Calculated properties

r2SCAN meta-GGA gives Sr₂FeCuSn₄ [Amm2, no. 38] a DOS(E_F) of 0.41 per eV per atom. r2SCAN meta-GGA predicts that LaIrIn₄Ga [P4/mmm, no. 123] has a DOS(E_F) of 0.32 per eV per atom.